Computed values

* rutile VO2 in P42/mnm: DFT (LDA) density of states within about 0.2 eV of the Fermi energy 0.796 states/eV per atom, maximum site-projected spin moment 0.011 μ_B
* hexagonal AlCo3 in P-6m2, no. 187, lattice fixed to that of FeCo3: DFT (PBE) density of states within about 0.2 eV of the Fermi energy 0.772 states/eV per atom, average band velocity magnitude at EF 2.887 10⁵ m/s, spin polarization near EF -43.17 %, maximum site-projected spin moment 1.614 μ_B, direction-averaged Drude plasma frequency 5.027 eV, free-carrier plasma energy in the ab plane 5.258 eV
* monoclinic BaSb2 in P2_1/m, no. 11: DFT (PBEsol) (remark: doubtful) density of states within about 0.2 eV of the Fermi energy 0.137 states/eV per atom
* B2 IrAl in Pm-3m: DFT (PBEsol) (remark: doubtful) density of states within about 0.2 eV of the Fermi energy 0.266 states/eV per atom